r2SCAN+rVV10 run on Si(110) with all other surface sites terminated by H, reaction Si2Cl6(g) → SiCl3* + SiCl3* (dissociative adsorption) at two bonded surface atoms (bare Si and bare Si), simulation cell of area 1.25 nm² finished: zero-point correction to the reaction energy (from the separated reactants to the product) = 0.05 eV